First-principles data

DFT (r2SCAN) predicts that BaUZrO6 (P-31c) has a U–O nearest-neighbor distance of 2.08 angstrom, a Zr–O nearest-neighbor distance of 2.10 angstrom and a Ba–O nearest-neighbor distance of 2.74 angstrom.
DFT (r2SCAN) gives CsLiAmO3 (Cmcm) a Li–O nearest-neighbor distance of 1.92 angstrom, an Am–O nearest-neighbor distance of 2.24 angstrom and a Cs–O nearest-neighbor distance of 3.20 angstrom.
DFT (r2SCAN) predicts that Ni4As (I4/m) has a Ni–As nearest-neighbor distance of 2.40 angstrom.
DFT (r2SCAN) gives Ca2AgZn2 (C2/c) a NN Zn–Zn separation of 2.63 angstrom, an Ag–Zn nearest-neighbor distance of 2.67 angstrom and a Ca–Zn nearest-neighbor distance of 3.11 angstrom.
r²SCAN+rVV10 predicts that C4H10Cl4HfSe2 (P21) has a C–H nearest-neighbor distance of 1.09 angstrom, a C–Se nearest-neighbor distance of 1.95 angstrom and a Hf–Cl nearest-neighbor distance of 2.36 angstrom.
r²SCAN+U+rVV10 predicts that Fr2NiCl4 (I4/mmm) has a Ni–Cl nearest-neighbor distance of 2.37 angstrom and a Fr–Cl nearest-neighbor distance of 3.52 angstrom.
r²SCAN+U+rVV10 predicts that RbLiMnI4 (I-4) has a Li–I nearest-neighbor distance of 2.73 angstrom, a Mn–I nearest-neighbor distance of 2.76 angstrom and a Rb–I nearest-neighbor distance of 3.59 angstrom.
r²SCAN+rVV10 predicts that delafossite KErSe2 has an Er–Se nearest-neighbor distance of 2.85 angstrom and a K–Se nearest-neighbor distance of 3.26 angstrom.
DFT (r2SCAN) gives orthorhombic distrontium silicide a Sr–Si nearest-neighbor distance of 3.18 angstrom.
r²SCAN+rVV10 gives Ag3RuBr8 (C222) a Ru–Br nearest-neighbor distance of 2.48 angstrom and an Ag–Br nearest-neighbor distance of 2.65 angstrom.
DFT (r2SCAN) predicts that KEu(SeO4)2 (P-1) has a Se–O nearest-neighbor distance of 1.63 angstrom, a Eu–O nearest-neighbor distance of 2.33 angstrom and a K–O nearest-neighbor distance of 2.65 angstrom.
DFT (r2SCAN) predicts that La8FePd2 (C2/m) has a La–Fe nearest-neighbor distance of 2.60 angstrom and a La–Pd nearest-neighbor distance of 2.80 angstrom.
DFT (r2SCAN) gives ScMnNi4 (F-43m) a NN Ni–Ni separation of 2.37 angstrom, a Mn–Ni nearest-neighbor distance of 2.79 angstrom and a Sc–Ni nearest-neighbor distance of 2.79 angstrom.
r²SCAN+rVV10 predicts that Pm2GeI2 (P-3m1) has a Pm–Ge nearest-neighbor distance of 2.97 angstrom and a Pm–I nearest-neighbor distance of 3.22 angstrom.
DFT (r2SCAN) predicts that NiCr2S4 (Fd-3m) has a Ni–S nearest-neighbor distance of 2.23 angstrom and a Cr–S nearest-neighbor distance of 2.39 angstrom.
r²SCAN+U gives NaNpSn2I8 (P2/m) a Sn–I nearest-neighbor distance of 3.07 angstrom, a Np–I nearest-neighbor distance of 3.13 angstrom and a Na–I nearest-neighbor distance of 3.18 angstrom.